{"compound": "Li-Sr compound Li2Sr3", "space_group": "P4_2/mnm, #136", "method": "DFT (r2SCAN)", "elastic modulus c11 [GPa]": 19.6, "elastic modulus c12 [GPa]": 10.5, "elastic modulus c13 [GPa]": 7.7, "elastic modulus c33 [GPa]": 22.8, "elastic modulus c44 [GPa]": 8.5, "elastic modulus c66 [GPa]": 9.9}
{"compound": "GeOSe", "space_group": "C2, #5", "method": "r2SCAN+rVV10 shifted to the HSE06 gap", "b-axis refractive index at 589 nm": 1.93, "index of refraction at 589 nm along a principal axis tilted 10° from a": 2.30, "principal refractive index at 589 nm (axis inclined 18° to c)": 2.49}